Relaxed structures from a DFT study of these cases:
- an O vacancy with added H and F near the interface of SiO2 on Si(001) (model 2)
- an O vacancy near the interface of SiO2 on Si(001) (model 2)

They can include metastable forms and reference structures, such as a clean host or a free molecule. Learned potentials proposed many of the starting structures, and made any amorphous part.

A periodic cell (FH7O83Si167), relaxed in r2SCAN:
258
Lattice="12.1738 0 0 0 12.1738 0 0.0833 -0.0539 29.9199" pbc="T T T"
H 12.119 8.185 0.059
Si 9.067 6.952 0.212
Si 7.022 10.749 0.537
Si 4.11 5.249 0.666
O 7.848 7.934 0.664
Si 0.936 0.406 0.804
O 8.602 5.576 0.929
H 3.527 1.234 1.114
Si 10.063 3.01 1.09
O 3.859 6.799 1.058
Si 11.162 7.757 1.095
O 2.044 11.421 1.139
Si 4.913 1.763 1.217
Si 0.027 4.1 1.216
Si 10.908 11.642 1.25
Si 7.311 8.844 1.94
O 2.986 9.099 1.885
Si 6.145 0.054 2.211
Si 8.734 4.59 2.232
Si 1.134 2.333 2.29
Si 4.737 3.76 2.371
Si 3.539 7.648 2.415
Si 9.92 1.148 2.477
Si 12.054 6.067 2.464
Si 10.99 9.657 2.465
Si 2.512 10.563 2.453
Si 6.739 4.271 3.537
Si 5.586 7.997 3.508
Si 7.929 0.659 3.634
Si 9.029 9.188 3.621
Si 4.352 11.494 3.615
Si 2.956 3.002 3.678
Si 1.795 6.673 3.706
Si 10.273 5.457 3.822
Si 0.635 10.22 3.826
Si 11.647 1.81 3.869
Si 6.129 6.123 4.902
Si 3.677 1.161 4.976
Si 7.307 2.474 4.991
Si 9.637 7.348 5.046
Si 4.936 9.71 5.018
Si 8.488 10.992 5.019
Si 2.391 4.834 5.052
Si 0.048 12.104 5.125
Si 10.972 3.651 5.156
Si 1.22 8.427 5.169
Si 4.29 5.471 6.314
Si 1.891 0.559 6.416
Si 5.487 1.824 6.353
Si 9.112 3.03 6.426
Si 7.857 6.702 6.411
Si 11.5 7.882 6.435
Si 3.101 9.086 6.406
Si 6.702 10.355 6.409
Si 10.336 11.535 6.4
Si 0.617 4.265 6.487
Si 6.093 0.006 7.745
Si 4.881 3.65 7.724
Si 9.743 1.187 7.758
Si 1.251 2.393 7.773
Si 8.5 4.869 7.769
Si 12.142 6.082 7.82
Si 3.679 7.263 7.751
Si 7.28 8.53 7.778
Si 10.935 9.724 7.781
Si 2.475 10.914 7.771
Si 7.929 0.574 9.107
Si 11.586 1.772 9.12
Si 3.065 3.027 9.125
Si 6.69 4.24 9.132
Si 1.831 6.704 9.128
Si 5.464 7.909 9.139
Si 9.112 9.12 9.135
Si 0.617 10.325 9.116
Si 4.279 11.567 9.119
Si 10.32 5.452 9.16
Si 3.66 1.19 10.505
Si 7.306 2.375 10.463
Si 10.947 3.589 10.471
Si 2.439 4.862 10.467
Si 6.097 6.088 10.486
Si 9.726 7.31 10.493
Si 1.219 8.527 10.509
Si 4.854 9.753 10.487
Si 8.535 10.949 10.505
Si 12.196 12.128 10.513
Si 9.126 2.947 11.827
Si 0.601 4.232 11.804
Si 4.269 5.472 11.829
Si 6.681 10.37 11.825
Si 1.848 0.55 11.895
Si 5.502 1.768 11.851
Si 7.915 6.716 11.857
Si 11.542 7.928 11.861
Si 3.032 9.178 11.873
Si 10.375 11.517 11.893
Si 8.514 4.811 13.104
Si 12.114 6.055 13.138
Si 1.247 2.425 13.167
Si 4.931 3.627 13.152
Si 3.659 7.327 13.153
Si 7.313 8.597 13.189
Si 9.742 1.149 13.257
Si 10.977 9.716 13.324
Si 6.043 12.116 13.267
Si 2.416 10.924 13.372
Si 1.785 6.694 14.405
Si 11.618 1.829 14.543
Si 3.128 2.988 14.473
Si 6.745 4.255 14.522
Si 10.278 5.415 14.491
Si 5.495 7.951 14.504
Si 7.879 0.516 14.609
Si 9.084 9.193 14.648
Si 0.583 10.306 14.803
Si 4.271 11.488 14.751
Si 2.618 4.924 15.645
Si 6.318 6.187 15.803
Si 9.319 7.136 15.77
Si 7.434 2.449 15.851
Si 11.019 3.668 15.898
Si 3.69 1.26 15.98
Si 1.123 8.271 16.023
Si 12.151 0.114 16.071
Si 4.844 9.559 16.114
Si 8.476 10.976 16.168
O 7.826 6.67 16.404
Si 0.826 4.328 16.989
Si 4.221 5.995 17.041
Si 11.193 7.655 17.119
Si 5.603 2 17.196
Si 9.369 2.6 17.23
Si 10.097 0.228 17.311
Si 3.207 8.191 17.292
Si 1.858 0.745 17.393
Si 6.723 9.971 17.554
H 0.728 5.487 17.904
O 10.909 9.013 17.993
O 5.375 3.35 18.08
H 2.256 11.699 18.144
O 6.07 0.866 18.251
F 11.219 6.571 18.321
Si 1.567 2.81 18.543
O 9.1 3.386 18.668
Si 4.288 4.364 18.726
O 3.036 8.531 18.893
Si 6.053 11.642 19.046
O 2.97 3.476 19.084
O 8.854 7.924 19.337
Si 7.276 8.39 19.318
Si 10.165 8.876 19.435
O 6.324 7.062 19.459
O 4.553 11.421 19.634
Si 10.405 11.763 19.55
O 9.631 10.35 19.74
O 0.498 2.86 19.77
O 12.002 11.721 19.909
O 4.873 4.947 20.119
Si 8.9 3.3 20.277
O 7.099 11.791 20.284
Si 3.005 8.34 20.502
H 7.019 9.175 20.55
O 7.817 2.137 20.586
Si 5.433 6.37 20.645
O 11.231 8.528 20.565
O 9.656 0.421 20.72
O 2.314 0.076 20.772
O 10.339 3.033 20.965
O 8.265 4.605 21.005
O 4.187 7.345 20.99
O 1.568 7.787 20.974
Si 3.64 11.315 20.96
Si 8.081 0.622 21.079
Si 0.745 -0.025 21.19
Si 11.914 2.783 21.192
O 3.21 9.78 21.187
Si 0.078 7.851 21.595
O 0.145 1.341 21.804
O 11.706 6.349 21.775
O 6.323 6.035 21.96
O 4.531 11.756 22.224
O 0.217 3.869 22.273
Si 7.357 4.837 22.34
O 0.692 11.019 22.314
H 7.876 0.447 22.518
O 6.6 3.462 22.784
Si 12.034 5.289 22.934
O 12.202 8.646 23.017
Si 12.215 10.189 23.515
O 8.257 5.266 23.622
O 1.154 5.827 23.721
Si 4.584 0.029 23.77
O 4.963 1.595 23.758
O 10.715 10.753 23.772
O 10.836 5.271 24.001
Si 6.114 2.661 24.108
O 3.127 11.913 24.416
Si 9.445 4.793 24.622
O 5.701 11.407 24.61
O 9.543 3.176 24.72
O 8.203 10.653 24.75
O 7.325 1.856 24.842
O 0.977 10.393 24.832
O 6.325 8.889 24.945
O 3.24 5.236 25.017
O 5.616 6.36 24.965
Si 9.727 11.098 25.009
O 5.483 3.748 25.113
O 9.667 0.54 25.225
Si 1.655 5.419 25.187
Si 6.725 10.405 25.333
Si 8.835 1.917 25.44
Si 4.744 5.112 25.511
Si 2.374 10.944 25.463
O 0.986 3.985 25.596
Si 6.065 7.612 25.881
O 3.331 9.7 25.865
O 9.243 5.455 26.091
O 1.278 6.628 26.202
O 10.303 10.172 26.203
O 2.914 2.447 26.565
O 7.41 7.257 26.705
O 0.451 1.565 26.809
Si 1.381 2.918 26.76
O 4.884 7.922 26.943
O 2.108 11.722 26.852
O 8.78 2.237 27.021
O 6.674 10.556 26.965
O 4.725 5.179 27.129
H 3.63 2.668 27.171
Si 8.296 6.031 27.271
Si 3.744 9.005 27.278
O 12.023 8.516 27.498
Si 1.098 7.443 27.591
Si 11.116 9.878 27.559
Si 0.888 0.23 27.655
O 7.307 4.829 27.751
O 11.971 11.228 27.843
O 2.436 8.307 27.922
O 5.434 2.932 28.079
O 1.139 3.708 28.135
Si 5.775 4.524 28.154
O 5.515 0.31 28.259
O 4.417 10.077 28.305
Si 5.837 10.881 28.345
O 9.268 0.154 28.495
Si 8.877 1.726 28.535
O 9.159 6.596 28.525
O 0.932 6.293 28.74
O 9.988 9.786 28.746
Si 5.867 1.689 29.04
O 1.278 0.73 29.151
O 7.46 1.842 29.298
Si 1.316 4.795 29.295
O 9.887 2.646 29.398
O 5.501 5.133 29.617
Si 9.385 11.092 29.578
O 2.888 4.718 29.746

A periodic cell (FH7O83Si167), relaxed in r2SCAN:
258
Lattice="12.1738 0 0 0 12.1738 0 0.0833 -0.0539 29.9199" pbc="T T T"
H 12.12 8.185 0.054
Si 9.063 6.957 0.203
Si 7.022 10.752 0.542
Si 4.104 5.255 0.663
O 7.847 7.939 0.664
Si 0.93 0.413 0.81
O 8.599 5.579 0.917
H 3.519 1.24 1.118
Si 10.051 3.015 1.085
O 3.859 6.806 1.056
Si 11.158 7.763 1.088
O 2.039 11.429 1.144
Si 4.905 1.766 1.218
Si 0.014 4.105 1.217
Si 10.903 11.65 1.256
Si 7.309 8.848 1.94
O 2.979 9.108 1.886
Si 6.138 0.06 2.213
Si 8.725 4.601 2.227
Si 1.124 2.342 2.292
Si 4.729 3.767 2.367
Si 3.533 7.657 2.412
Si 9.909 1.157 2.475
Si 12.046 6.077 2.461
Si 10.985 9.663 2.464
Si 2.505 10.572 2.457
Si 6.729 4.286 3.533
Si 5.578 8.011 3.507
Si 7.918 0.674 3.635
Si 9.023 9.201 3.622
Si 4.343 11.508 3.617
Si 2.946 3.016 3.676
Si 1.786 6.687 3.702
Si 10.261 5.472 3.817
Si 0.625 10.234 3.829
Si 11.633 1.825 3.869
Si 6.119 6.139 4.899
Si 3.664 1.177 4.975
Si 7.295 2.492 4.99
Si 2.381 4.85 5.048
Si 9.627 7.363 5.045
Si 4.928 9.725 5.018
Si 8.479 11.007 5.02
Si 0.032 12.121 5.126
Si 10.958 3.669 5.154
Si 1.211 8.441 5.168
Si 4.278 5.493 6.308
Si 1.876 0.582 6.414
Si 5.472 1.846 6.352
Si 9.097 3.053 6.426
Si 7.845 6.721 6.409
Si 11.489 7.903 6.433
Si 3.09 9.108 6.404
Si 6.69 10.375 6.409
Si 10.321 11.559 6.406
Si 0.603 4.288 6.482
Si 6.078 0.029 7.743
Si 4.867 3.676 7.721
Si 3.666 7.284 7.747
Si 9.724 1.216 7.764
Si 1.235 2.419 7.77
Si 8.485 4.891 7.771
Si 12.128 6.105 7.818
Si 7.267 8.549 7.776
Si 10.924 9.746 7.78
Si 2.462 10.938 7.768
Si 7.905 0.609 9.113
Si 11.57 1.807 9.121
Si 3.048 3.063 9.119
Si 6.671 4.269 9.135
Si 1.817 6.733 9.124
Si 5.448 7.93 9.135
Si 9.098 9.145 9.132
Si 0.604 10.353 9.114
Si 4.262 11.596 9.117
Si 10.305 5.48 9.159
Si 12.187 -0.011 10.506
Si 3.648 1.232 10.495
Si 7.277 2.411 10.477
Si 10.934 3.625 10.479
Si 2.42 4.896 10.468
Si 6.075 6.114 10.492
Si 9.708 7.335 10.493
Si 1.202 8.553 10.507
Si 4.833 9.774 10.475
Si 8.521 10.979 10.495
Si 9.108 2.983 11.828
Si 0.585 4.284 11.815
Si 4.244 5.503 11.838
Si 6.66 10.398 11.801
Si 1.84 0.603 11.881
Si 5.465 1.819 11.872
Si 7.895 6.744 11.857
Si 11.523 7.955 11.858
Si 3.017 9.202 11.869
Si 10.364 11.551 11.877
Si 8.49 4.841 13.111
Si 9.739 1.183 13.243
Si 1.238 2.475 13.166
Si 4.881 3.677 13.198
Si 12.089 6.101 13.165
Si 3.627 7.35 13.164
Si 7.287 8.633 13.173
Si 6.028 12.142 13.242
Si 10.961 9.751 13.307
Si 2.421 10.977 13.338
Si 1.746 6.772 14.443
Si 11.609 1.887 14.53
Si 3.066 3.057 14.538
Si 6.724 4.288 14.54
Si 10.24 5.452 14.512
Si 5.474 7.978 14.495
Si 7.871 0.532 14.569
Si 9.058 9.238 14.624
Si 0.586 10.389 14.744
Si 4.271 11.519 14.732
Si 2.509 5.002 15.737
Si 7.42 2.444 15.819
Si 6.3 6.231 15.812
Si 9.287 7.218 15.771
Si 11.006 3.698 15.926
Si 12.161 0.159 16.014
Si 3.693 1.28 15.976
Si 1.131 8.44 16.015
Si 4.835 9.585 16.107
Si 8.468 11.01 16.138
O 7.805 6.733 16.421
H 11.807 6.014 16.645
Si 11.348 7.393 16.968
Si 4.196 6.041 17.053
Si 10.102 0.275 17.229
Si 5.617 1.999 17.193
Si 9.344 2.592 17.191
Si 0.77 4.319 17.17
Si 3.197 8.244 17.318
Si 1.881 0.672 17.363
Si 6.722 9.988 17.524
O 5.465 3.416 17.988
H 2.271 11.591 18.061
O 6.03 0.906 18.32
F 0.672 5.343 18.447
Si 1.65 2.693 18.555
O 11.217 7.526 18.591
O 9.043 3.299 18.661
Si 4.334 4.353 18.678
O 10.378 9.992 18.839
O 3.023 8.547 18.927
O 3.082 3.367 18.991
Si 6.01 11.626 19.016
Si 10.614 11.532 19.299
O 6.295 7.076 19.448
Si 7.218 8.433 19.359
O 8.794 8.023 19.523
Si 10.332 8.52 19.496
O 4.523 11.377 19.62
O 12.148 11.742 19.822
O 0.723 2.723 19.887
O 4.902 4.9 20.09
Si 8.97 3.097 20.267
O 7.047 11.635 20.263
Si 2.992 8.314 20.533
O 8.06 1.816 20.612
Si 5.431 6.33 20.624
H 6.838 9.199 20.567
O 9.66 11.873 20.571
O 10.452 2.798 20.82
O 2.362 0.018 20.86
O 11.058 8.639 20.925
Si 8.21 0.265 21.032
O 8.328 4.377 21.029
O 4.141 7.251 20.988
O 1.509 7.873 20.997
Si 3.69 11.261 20.997
Si 12.002 2.663 21.217
Si 0.78 12.067 21.2
O 3.299 9.721 21.252
Si 0.062 7.864 21.724
O 11.738 6.33 21.785
O 0.169 1.226 21.883
O 6.389 5.959 21.886
O 0.646 10.868 22.247
O 4.613 11.72 22.234
O 0.15 3.805 22.294
Si 7.378 4.733 22.305
H 8.074 0.089 22.479
O 6.574 3.387 22.739
Si 12.028 5.247 22.935
O 0.094 8.567 23.195
Si 12.217 10.151 23.549
O 8.25 5.181 23.601
O 1.164 5.759 23.711
Si 4.61 0.002 23.779
O 4.953 1.573 23.785
O 10.716 10.719 23.78
O 10.825 5.268 23.998
Si 6.12 2.628 24.098
O 3.143 11.884 24.399
Si 9.445 4.761 24.618
O 9.576 3.147 24.732
O 5.717 11.402 24.651
O 7.348 1.831 24.809
O 0.968 10.46 24.85
O 8.212 10.624 24.773
O 5.595 6.355 24.942
O 3.244 5.18 25.015
O 6.319 8.878 24.952
Si 9.735 11.073 25.019
O 5.524 3.742 25.096
O 9.679 0.515 25.23
Si 1.661 5.384 25.186
Si 8.846 1.892 25.436
Si 6.734 10.384 25.358
Si 4.754 5.088 25.497
Si 2.385 10.953 25.474
O 0.973 3.966 25.613
Si 6.049 7.594 25.876
O 3.315 9.689 25.873
O 9.225 5.435 26.079
O 1.296 6.609 26.188
O 10.314 10.158 26.218
O 2.914 2.439 26.564
O 7.39 7.227 26.7
O 0.45 1.545 26.814
Si 1.378 2.898 26.77
O 4.87 7.903 26.938
O 2.142 11.737 26.864
O 8.761 2.215 27.015
O 6.683 10.528 26.99
O 4.743 5.163 27.114
H 3.625 2.647 27.18
Si 8.29 6.013 27.268
Si 3.736 8.989 27.282
O 12.023 8.491 27.49
Si 1.098 7.421 27.58
Si 11.129 9.861 27.569
Si 0.903 0.218 27.662
O 7.316 4.807 27.767
O 12.004 11.199 27.849
O 2.431 8.286 27.927
O 5.434 2.918 28.08
O 1.142 3.679 28.151
Si 5.778 4.51 28.153
O 5.503 0.292 28.261
O 4.414 10.055 28.31
Si 5.831 10.865 28.358
O 9.283 0.147 28.492
Si 8.872 1.714 28.532
O 9.153 6.598 28.514
O 0.916 6.271 28.724
O 10.003 9.779 28.758
Si 5.861 1.672 29.041
O 1.278 0.731 29.157
O 7.455 1.812 29.298
Si 1.308 4.783 29.296
O 9.871 2.649 29.393
O 5.491 5.131 29.609
Si 9.391 11.088 29.58
O 2.88 4.724 29.748

A periodic cell (FH7O83Si167, charge -2), relaxed in r2SCAN:
258
Lattice="12.1738 0 0 0 12.1738 0 0.0833 -0.0539 29.9199" pbc="T T T"
H 12.101 8.171 0.045
Si 9.061 6.944 0.209
Si 7.031 10.745 0.543
Si 4.106 5.236 0.661
O 7.844 7.931 0.651
Si 0.933 0.407 0.82
O 8.589 5.565 0.913
O 3.849 6.786 1.044
H 3.524 1.232 1.083
Si 10.062 3.008 1.085
Si 11.155 7.749 1.092
O 2.041 11.414 1.127
Si 4.91 1.755 1.21
Si 0.024 4.093 1.222
Si 10.91 11.64 1.256
Si 7.311 8.835 1.939
O 2.98 9.091 1.861
Si 6.14 0.048 2.211
Si 8.73 4.585 2.226
Si 1.134 2.329 2.298
Si 4.734 3.751 2.364
Si 3.533 7.643 2.405
Si 2.508 10.553 2.442
Si 9.914 1.149 2.471
Si 12.049 6.064 2.463
Si 10.985 9.651 2.461
Si 6.736 4.267 3.527
Si 5.579 7.994 3.498
Si 7.924 0.659 3.63
Si 9.023 9.184 3.618
Si 4.342 11.488 3.607
Si 2.956 2.998 3.678
Si 1.792 6.672 3.701
Si 10.264 5.456 3.815
Si 0.633 10.216 3.817
Si 11.638 1.81 3.868
Si 6.12 6.12 4.891
Si 3.671 1.154 4.969
Si 7.301 2.473 4.984
Si 2.386 4.832 5.045
Si 9.633 7.344 5.043
Si 4.928 9.706 5.009
Si 8.482 10.989 5.014
Si 0.04 12.101 5.115
Si 10.961 3.652 5.153
Si 1.211 8.425 5.163
Si 5.479 1.818 6.343
Si 4.282 5.472 6.305
Si 1.88 0.563 6.406
Si 9.102 3.028 6.421
Si 7.846 6.696 6.4
Si 11.493 7.88 6.434
Si 3.091 9.089 6.399
Si 6.692 10.354 6.401
Si 10.331 11.533 6.395
Si 0.61 4.263 6.481
Si 6.084 0.006 7.739
Si 4.867 3.642 7.707
Si 3.667 7.264 7.741
Si 9.734 1.187 7.752
Si 1.242 2.393 7.77
Si 8.489 4.864 7.763
Si 12.136 6.08 7.816
Si 7.264 8.525 7.763
Si 10.926 9.724 7.779
Si 2.46 10.92 7.761
Si 7.92 0.577 9.1
Si 11.574 1.775 9.116
Si 3.059 3.03 9.121
Si 6.672 4.225 9.112
Si 1.825 6.708 9.124
Si 5.448 7.911 9.129
Si 9.094 9.116 9.122
Si 0.607 10.334 9.113
Si 4.26 11.577 9.107
Si 10.312 5.45 9.152
Si 3.658 1.199 10.505
Si 7.295 2.374 10.46
Si 10.935 3.591 10.47
Si 2.43 4.865 10.463
Si 6.071 6.069 10.454
Si 9.714 7.308 10.482
Si 1.209 8.531 10.501
Si 4.825 9.762 10.471
Si 8.518 10.945 10.488
Si 12.182 12.135 10.513
Si 9.117 2.94 11.826
Si 0.593 4.243 11.798
Si 4.26 5.472 11.824
Si 7.885 6.684 11.81
Si 11.531 7.939 11.848
Si 6.651 10.384 11.798
Si 1.839 0.572 11.889
Si 5.501 1.768 11.861
Si 3.013 9.187 11.876
Si 10.353 11.509 11.875
Si 8.507 4.811 13.097
Si 12.1 6.071 13.127
Si 3.639 7.324 13.149
Si 7.255 8.563 13.094
Si 9.712 1.132 13.246
Si 1.237 2.445 13.171
Si 4.918 3.633 13.156
Si 10.932 9.71 13.312
Si 6.071 12.123 13.286
Si 2.393 10.948 13.37
Si 1.759 6.722 14.403
Si 11.588 1.84 14.51
Si 3.099 3.042 14.494
Si 6.744 4.246 14.522
Si 10.273 5.434 14.482
Si 5.482 7.956 14.485
Si 8.981 9.157 14.534
Si 7.92 0.443 14.671
Si 4.269 11.506 14.739
Si 0.536 10.369 14.792
Si 2.527 4.955 15.696
Si 9.318 7.177 15.743
Si 7.461 2.436 15.844
Si 11.041 3.677 15.843
Si 6.321 6.195 15.785
Si 3.691 1.288 15.962
Si 1.095 8.35 15.976
Si 12.135 0.187 16.08
Si 4.864 9.574 16.109
Si 8.698 10.858 16.252
O 7.828 6.677 16.392
F 10.012 9.926 16.879
Si 0.734 4.387 17.031
Si 4.2 6.027 17.012
Si 11.288 7.479 17.074
Si 5.613 2.005 17.171
Si 9.392 2.709 17.215
Si 10.097 0.418 17.349
Si 3.184 8.218 17.27
Si 1.861 0.793 17.374
H 11.754 6.076 17.423
Si 6.781 9.98 17.528
O 5.385 3.377 18.028
H 2.255 11.72 18.101
O 6.02 0.886 18.273
Si 1.55 2.86 18.5
O 11.253 8.21 18.541
O 9.125 3.53 18.652
Si 4.287 4.38 18.673
O 3.012 8.537 18.887
O 2.975 3.491 19.035
Si 6.065 11.633 19.012
Si 7.231 8.437 19.361
O 9.801 10.274 19.45
O 6.248 7.124 19.501
O 8.789 7.916 19.496
Si 10.47 11.745 19.492
Si 10.188 8.733 19.612
O 4.58 11.381 19.644
O 0.565 2.815 19.806
O 12.056 11.679 19.922
O 4.884 4.924 20.086
Si 8.939 3.3 20.239
O 7.112 11.77 20.257
O 7.906 2.085 20.49
Si 2.947 8.334 20.486
Si 5.371 6.357 20.639
H 6.942 9.231 20.582
O 2.348 0.037 20.82
O 9.682 0.234 20.761
O 10.365 2.964 20.928
O 1.446 7.927 20.937
Si 8.122 0.578 21.036
O 8.295 4.571 21.029
O 4.059 7.254 20.995
O 10.964 8.65 21.027
Si 3.676 11.275 20.966
Si 11.94 2.735 21.188
O 3.261 9.738 21.211
Si 0.772 12.11 21.207
Si 12.207 7.904 21.721
O 0.165 1.301 21.832
O 11.745 6.359 21.793
O 6.288 6 21.946
O 4.564 11.713 22.243
O 0.188 3.841 22.283
Si 7.343 4.82 22.321
O 0.71 10.976 22.34
H 7.868 0.482 22.479
O 6.607 3.428 22.757
Si 12.032 5.267 22.929
O 0.147 8.609 23.195
O 8.224 5.25 23.626
Si 0.076 10.185 23.573
O 1.153 5.788 23.728
Si 4.605 0.015 23.773
O 4.97 1.583 23.758
O 10.735 10.729 23.794
O 10.817 5.274 23.984
Si 6.125 2.646 24.09
O 3.151 11.922 24.44
Si 9.431 4.788 24.607
O 5.718 11.41 24.639
O 9.545 3.171 24.714
O 7.331 1.847 24.839
O 8.216 10.634 24.762
O 6.324 8.883 24.949
O 0.976 10.47 24.903
O 3.239 5.203 25.022
O 5.598 6.361 24.952
Si 9.738 11.088 25.014
O 5.502 3.747 25.089
O 9.673 0.531 25.219
Si 1.655 5.396 25.192
Si 6.736 10.395 25.346
Si 8.841 1.909 25.431
Si 4.75 5.097 25.499
Si 2.399 10.973 25.501
O 0.978 3.969 25.608
Si 6.057 7.603 25.877
O 3.337 9.708 25.884
O 9.238 5.448 26.081
O 1.291 6.612 26.205
O 10.306 10.175 26.223
O 2.919 2.459 26.58
O 7.399 7.236 26.7
O 0.462 1.546 26.81
Si 1.378 2.907 26.773
O 4.879 7.911 26.942
O 2.163 11.745 26.901
O 8.789 2.225 27.013
O 6.688 10.531 26.979
O 4.741 5.165 27.116
H 3.627 2.668 27.198
Si 8.296 6.018 27.267
Si 3.748 9 27.29
O 12.029 8.501 27.492
Si 1.103 7.43 27.592
Si 11.13 9.87 27.568
Si 0.909 0.226 27.674
O 7.315 4.812 27.751
O 12.009 11.206 27.845
O 2.439 8.298 27.927
O 5.44 2.918 28.072
O 1.119 3.694 28.143
O 5.525 0.296 28.25
Si 5.781 4.509 28.151
O 4.431 10.06 28.319
Si 5.852 10.868 28.358
O 9.281 0.144 28.488
Si 8.887 1.716 28.529
O 9.158 6.592 28.516
O 0.932 6.28 28.737
O 10.007 9.781 28.756
Si 5.872 1.675 29.038
O 1.269 0.746 29.166
O 7.467 1.831 29.286
Si 1.311 4.782 29.303
O 9.894 2.642 29.387
O 5.498 5.125 29.608
Si 9.395 11.089 29.585
O 2.892 4.705 29.723
